Simulation summary

## LaFe12O19 [P63/mmc]
r2SCAN+U results
volume: 10.8 Å³ per atom

## 4H-silicon carbide, antimony atom occupying a silicon lattice site (SbSi)
a hydrogen-like model (on r2SCAN's band mass) results
remark: a hydrogen-like estimate
donor ionization energy: 0.05 eV
deepest defect transition level, from the nearer of the VBM and CBM: 0.05 eV

## hexagonal thulium manganite [#185]
r2SCAN meta-GGA results
remark: 4f moments left out; the magnetic order is undecided
net magnetic moment μ: 0.27 μ_B/atom

## rhombohedral NiCoO3 [#148]
r2SCAN meta-GGA results
B_0: 241 GPa

## orthorhombic Ca3MgO4 [#65], interstitial magnesium (Mg_i)
r2SCAN, against HSE06's band edges results
donor ionization energy: 0.68 eV
deepest defect transition level, from the nearer of the VBM and CBM: 0.83 eV

## orthorhombic Y2MoO5 [#62]
HSE06 hybrid DFT results
volume: 11.2 Å³ per atom

## rhombohedral TmBiO3 [#161]
r2SCAN meta-GGA results
volume: 15.3 Å³ per atom

## CeSiO [Cmcm], (130) surface
r2SCAN meta-GGA results
electron work function: 3.22 eV

## NiRuS4 [P21/c], interstitial B
r2SCAN meta-GGA results
change in cell volume induced by one extra boron atom: 9.7 Å³
M_tot(host cell + one B atom) − M_tot(host cell): 1 μ_B

## FeCo4Al3 [P4/mmm]
r2SCAN meta-GGA results
ΔE_f: -0.45 eV/atom

## tetragonal Ba2AgTe4 [#115], (112) face
r2SCAN meta-GGA results
electron work function: 4.67 eV

## monoclinic Mo4O11 [#7]
r2SCAN+U results
ΔE_f: -1.93 eV/atom
expt.: Mo4O11 (phase not stated): formation enthalpy = -2807 kJ/mol

## tetragonal Sc2Mg2Ni [#139], (001) face, non-spin-polarized
r2SCAN meta-GGA results
electron work function: 3.22 eV

## orthorhombic MnRhSi [#62]
r2SCAN meta-GGA results
average vacancy-set energy: 1.91 eV

## trigonal NiCuAl [#156], (11-20) face, non-spin-polarized
r2SCAN meta-GGA results
γ_surf: 1.80 J/m^2

## orthorhombic MgCu2Ga3 [#71], (121) face
r2SCAN meta-GGA results
γ_surf: 0.95 J/m^2

## tetragonal Nd2MgNi2 [#127], (211) face, non-spin-polarized
r2SCAN meta-GGA results
electron work function: 3.11 eV

## K5P3O10 [C2/c]
DD-r2SCANH results
lowest direct band-to-band transition energy minus band gap in DD-r2SCANH: 0.05 eV

## rhombohedral MnGe2Te4 [#166]
r2SCAN+rVV10 results
E_exf (no vdW term): 5.16 meV Å⁻²

## tetragonal CdIn2GeN4 [#121]
r2SCAN meta-GGA results
net magnetic moment μ: 0.00 μ_B/atom

## cubic Pr3Ni6Si2 [#229]
r2SCAN meta-GGA results
calculated density: 7.72 g/cm^3
energy relative to competing phases: 55 meV per atom
Fermi-level density of states: 0.42 per eV per atom

## Cu8In7CrSe8S8 [C2], (10-1) surface
r2SCAN meta-GGA results
γ_surf: 0.46 J/m^2

## tetragonal Ba3Ir2O7 [#139]
r2SCAN meta-GGA results
elongation of the crystal's equilibrium form: 1
Wulff area ratio A_{hkl}/A_total for the dominant form: 46 %
weighted surface energy γ̄ (Wulff shape): 0.64 J/m^2

## monoclinic Co8Zn4Ga3Ge [#12]
r2SCAN meta-GGA results
B_0: 149 GPa

## monoclinic PbBi2NiO6 [#14]
r2SCAN+rVV10 results
volume: 13.1 Å³ per atom

## tetragonal Ba2LuCuO4 [#123], (110) face
r2SCAN meta-GGA results
remark: may be polar
γ_surf: 1.67 J/m^2

## Zr2TiSiO8 [P2], (10-1) surface
r2SCAN meta-GGA results
ΔE_ads(NH3) at a metal/metalloid cation site: -1.59 eV

## tetragonal ZrTaN2 [#123]
r2SCAN meta-GGA results
contribution of {001} to the surface area of the equilibrium crystal shape (ECS): 21.7 %

## tetragonal SrBe8Cd7Si16As32 [#82], (211) face
r2SCAN meta-GGA results
remark: perhaps lowered by a distortion
γ_surf: 0.68 J/m^2

## rhombohedral Cu3VTe3Se [#160], (11-20) face, against: InP
r2SCAN+rVV10 results
semilocal ionization energy: 4.37 eV
electron affinity (semilocal DFT): 3.74 eV

## Mn6AlSi [P4/mmm]
r2SCAN meta-GGA results
average vacancy-set energy: 1.68 eV

## monoclinic YSiSe3 [#14]
DD-r2SCANH with spin-orbit coupling results
lowest direct band-to-band transition energy minus band gap in DD-r2SCANH: 0.15 eV